DFT results

compound; space group; theory; single-crystal elastic constant C44 [GPa]; single-crystal elastic constant C55 [GPa]; single-crystal elastic constant C66 [GPa]
ordered Sr1.5Ca0.5Ge; Ibam; r2SCAN meta-GGA; 9.6; 27.7; 20.8